1. reaction Ru(dmbd)* → Ru(CH3C(CH2)C(CH2)CH2)* + H* on Ru(10-15), dmbd: 2,3-dimethylbutadiene: rev-vdW-DF2 (remark: the barrier may be too low, as DFT didn't follow the whole path) C-H bond length in the transition state (breaking bond) 1.57 Å, magnitude of the imaginary frequency at the transition state in the rigid-slab approximation 913 1/cm, total net Bader charge of the adsorbed species in the TS geometry -0.30 e, zero-point energy contribution to the forward activation barrier -0.14 eV